{"formula": "Cs16W7O29", "sg": "Pm", "xc": "r²SCAN", "mean atomic volume [A^3/atom]": 25}
{"formula": "orthorhombic HfIrRuTi", "sg": "Cmcm, #63", "xc": "OFR2", "mean atomic volume [A^3/atom]": 16}
{"formula": "monoclinic AlAs8Cs8Ga3Li4", "sg": "C2, #5", "xc": "HSE06+D3", "mean atomic volume [A^3/atom]": 27}
{"formula": "orthorhombic O20S3Te6", "sg": "Pmn2_1, #31", "xc": "r²SCAN+D4", "mean atomic volume [A^3/atom]": 15}